Computed values

Calculations on the (010) surface plane of TaWMoP₃ (Amm2, No. 38) (9.7 Å thick) with PBEsol yield a γ_surf of 2.73 J/m^2.

With r2SCAN, we obtain for the Sc_Sr defect in SrAu₂O₄ (I4₁/a, No. 88) (on 1 of 4 sublattice sites) a unit cell dimension a of 6.088 Å, a cell parameter along the c axis of 10.17 Å, an average bond length at the dopant site (8 nearest neighbors) of 2.349 Å and a lattice volume change on a per-atom basis of -4.597 %.